Calculated properties

tetragonal Sr2Zn3InGe4 [P-4m2, No. 115] by r2SCAN => zinc 3d occupation number per atom 10, mean energy of the filled zinc 3d states measured from the Fermi level -7.83 eV, indium 5s occupation number per atom 1.1, mean energy of the filled indium 5s states measured from the Fermi level -6.67 eV, indium 5p occupation number per atom 2.2, mean energy of the filled indium 5p states measured from the Fermi level -4.76 eV
monoclinic Fr3IrF6 [C2/m, No. 12] by r2SCAN => atomic volume 23 Å3/atom
rhombohedral Fe5Sn(PO4)6 [R3, No. 146] by r2SCAN+U shifted to the HSE06 gap => calculated offset of the absorption onset above the band gap 0.01 eV, photon energy at which the direct absorption coefficient reaches 10 μm⁻¹ 3.18 eV, optical absorption coefficient for vertical transitions at a wavelength of 589 nm 0.00 per μm, η_max of an ideal 0.5 μm thick solar cell (direct transitions only) 8.4 %
ZrNi2Rh [P4/mmm] by r2SCAN => intensity reflection coefficient at 450 nm 64 %, intensity reflection coefficient at 550 nm 63 %, intensity reflection coefficient at 633 nm 58 %, intensity reflection coefficient at 650 nm 57 %
Y2Co3Ru3B4 [P2/m] by r2SCAN => bulk modulus 211 GPa
monoclinic Ti2Nb4C3S3 [C2/c, No. 15] by r2SCAN => G 123 GPa, Young's modulus 305 GPa, Poisson's ratio (μ) 0.24, D_calc 6.20 g/cm3, B 194 GPa, universal elastic anisotropy index 0.07
orthorhombic Y3RuGe2 [Pnma, No. 62] by r2SCAN => shortest Ru–Ge distance 2.55 Å, shortest Y–Ru distance 2.81 Å
monoclinic Rb2EuP2O7 [C2/c, No. 15] by r2SCAN shifted to the HSE06 gap => index of refraction at 589 nm for light polarized 8° from the c-axis 1.60, refractive index at 589 nm nearly normal to the bc plane 1.62, refractive index for 589 nm light polarised parallel to the b-axis 1.62
orthorhombic Mo2Ir5Pt [Amm2, No. 38] by r2SCAN => atomic volume 15 Å3/atom
tetragonal Zr3NbZn4 [P4/mmm, No. 123] by r2SCAN => N(EF) 0.31 per eV per atom
monoclinic RbSbCl2F2 [P2/c, No. 13] by r2SCAN+rVV10 => m*_DOS (electrons) 1.4 m0, effective density of states at the conduction band edge at 300 K 3.9e+19 cm⁻³, gap to the next-higher conduction band 0.87 eV, effective mass of a hole (m*h) 2.2 m0, valence band DOS mass 4.6 m0, effective density of states in the valence band at 300 K 2.5e+20 cm⁻³
Mg2PtIn [P4/mmm] by r2SCAN => density of states at the Fermi level with spin-orbit coupling 0.26 per eV per atom
trigonal Cs3RbAg2F9 [P-3m1, No. 164] by r2SCAN => Rb-site Vzz -4.63 ×10²¹ V/m², EFG asymmetry (Rb) 0.29, absolute value of the nuclear quadrupole coupling constant of rubidium 14.9 MHz, highest pure quadrupole resonance frequency of rubidium 7.58 MHz, Ag-site Vzz -11.3 ×10²¹ V/m², EFG asymmetry (Ag) 0.09
orthorhombic YNbCo2Sb2 [Pmn21, No. 31] by r2SCAN => C11 231 GPa, C12 94.7 GPa, C13 60.3 GPa, C22 202 GPa, C23 56.6 GPa, C33 261 GPa
monoclinic K2Ho2US6 [C2/m, No. 12] by HSE06 (remark: 4f levels left out) => calculated bandgap energy 2.8 eV
hexagonal SrGaSi [P63/mmc, No. 194] by r2SCAN => intensity reflection coefficient at 450 nm 45 %, intensity reflection coefficient at 550 nm 37 %, intensity reflection coefficient at 633 nm 31 %, intensity reflection coefficient at 650 nm 32 %
rhombohedral Na4NiIn3O8 [R-3m, No. 166] by r2SCAN+U => shortest Ni–O distance 2.08 Å, shortest In–O distance 2.18 Å, shortest Na–O distance 2.39 Å
orthorhombic Nb4Cr2Si5 [Ibam, No. 72] by r2SCAN => niobium 4d occupation number per atom 4.4, mean energy of the filled niobium 4d states measured from the Fermi level -2.80 eV, chromium 3d occupation number per atom 5.2, mean energy of the filled chromium 3d states measured from the Fermi level -2.48 eV, silicon 3p occupation number per atom 2.8, mean energy of the filled silicon 3p states measured from the Fermi level -4.05 eV
cubic Fe6Sn23 [Fm-3m, No. 225] by r2SCAN => mean atoms-in-molecules (AIM) charge on Fe -0.08 e, mean atoms-in-molecules (AIM) charge on Sn 0.02 e
tetragonal CaPd2Ga2 [P4/nmm, No. 129] by r2SCAN => bulk modulus 94 GPa
tetragonal RbAg2Br4 [P42/mmc, No. 131] by r2SCAN+rVV10 => plasma frequency ωp 1.91 eV, Fermi velocity vF (rms) 2.68 ×10⁵ m/s, ρλ 36.6 ×10⁻¹⁶ Ω m², plasma frequency along the direction where it is lowest 0.05 eV, max. plasma freq. 2.34 eV, ρλ product along the best axis 24.4 ×10⁻¹⁶ Ω m²
alpha-Y2Si2O7 [P-1] by r2SCAN => energy separation between the two highest valence bands 0.06 eV
MnNi12Si3 [P4/mmm] by r2SCAN => Mn-3d N(EF) per eV per Mn atom 0.22, Ni-3d N(EF) per eV per Ni atom 0.70, Si-3p N(EF) per eV per Si atom 0.16
tetragonal V4NiPt5 [P4/mmm, No. 123] by r2SCAN (remark: metallic, and in good metals electrons carry most of the heat) => bulk-to-shear modulus ratio 1.77, longitudinal sound velocity vL 5.17 km/s, transverse sound velocity 2.93 km/s, mean acoustic wave velocity 3.26 km/s, Debye characteristic temperature 404 K, lower limit of lattice thermal conductivity 1.1 W m-1 K-1